DFT results

I12MnSe2 in C2/m
functional: r²SCAN+U+rVV10
remark: has imaginary modes; may be too low, without LO-TO splitting
highest phonon frequency: 190 cm-1